Compound  Space group  System  experiment  Method  Remark  me* [m_e]
ditin trioxide  P21/c, #14  on the lattice of Pb2O3  -  r2SCAN  doubtful  1.21
Ca2Bi2Se5  P-3m1  on the lattice of Pb2Bi2Se5  -  rev-vdW-DF2  -  0.21
ordered W0.25Mo0.75O3  Pm, #6  -  -  rVV10  -  0.92
ordered Rb0.5Li0.5F  C2/c, #15  +2.4% uniaxial strain along [100]  -  PBE+D3(BJ)  -  0.54
ScAl3O6  Pm, #6  -  -  PBEsol  -  0.51
Li3Cu5O4  C2  on the lattice of In3Cu5O4  -  PBEsol  doubtful: a control may not isolate what it is meant to, or may not be quite as described  1.72
ordered Ga1.5Al0.5O3  Cm, #8  +2% biaxial strain in the (001) plane  -  PBE  -  0.25
ScGe2SbS5  -  ultrathin sheet  -  RPBE  -  1.24
ScIn2GaN4  P3m1, #156  +1.2% biaxial strain in the (0001) plane  -  GLLB-SC  -  0.17
GeSi2N4  P21/m, #11  +1% uniaxial strain along [010]  -  GFN1-xTB (tight binding)  -  0.99
AlScTa2O8  P2, #3  +3% uniaxial strain along [001], other dimensions held  -  PBEsol  -  1.64
CaHfO2  R3m, #160  -  -  PBE  -  0.78
HfSnSSe3  P3m1  -  -  TPSS  -  0.38
ordered Mg0.4Zn0.6O  Imm2, #44  -2% uniaxial strain along [100]  -  PBEsol  -  0.24
Ga2Al2SiO8  Cm  +1.5% biaxial strain in the (001) plane  -  PBEsol  -  0.35
ordered In0.5Ga0.5S  R3m, #160  -  -  r²SCAN+D3(BJ)  -  0.19
MgZn2O3  Cm, #8  +2% biaxial strain in the (001) plane  -  LDA  -  0.21
alpha-cristobalite-like CO2  P41212  -1.2% biaxial strain in the (001) plane  -  PBEsol  -  0.88
Cs2PbSnI6  Pmc21, #26  -0.75% biaxial strain in the (001) plane  -  PBE  -  0.49
cryolite-type trisodium yttrium hexafluoride  P21/c, #14  -  -  PBE  -  0.58
Y3In3AlGaN8  Cm, #8  -  -  LDA  -  0.18
InSbSe3  R3m, #160  +0.75% biaxial strain in the (0001) plane  -  r²SCAN+D3(BJ)  -  0.21
In3GaSe4  P3m1  -0.5% uniaxial strain along [0001]  -  r²SCAN+D3(BJ)  -  0.11
K3InCl6  Fm-3m, #225  at 1.5 GPa  -  LDA  -  0.43
In2SiO5  Pnma  -  -  LDA  -  0.30
wurtzite-stannite MgCu2SiSe4  -  -4.5% uniaxial strain along [100], other dimensions held  -  PBEsol  -  0.13
AgSO3  P21/m  -  -  PBE+D3(BJ)  -  0.90
ordered PbS0.5Se0.5  Fd-3m, #227  -  -  PBE  -  0.14
Hf2N2S  P63/mmc, #194  -  -  PBE  -  0.44
Mg2CdZnO4  Cm, #8  -  -  PBEsol  -  0.21
gamma-copper monobromide  F-43m, #216  -  electron mass = 0.25 m_e (cubic (Td), single crystal)  LDA  -  0.10
LuNbO4  P-4m2  -  -  r2SCAN  doubtful  0.67